Simulation summary

BaIn2Te4 (space group P4/nbm) | PBEsol+D3(BJ) (remark: doubtful: it includes the strain energy of another functional's geometry) | energy of formation -0.66 eV/atom
Sn3TeS3Se2 (space group P3m1) | r2SCAN+rVV10+SOC | energy of formation -0.42 eV/atom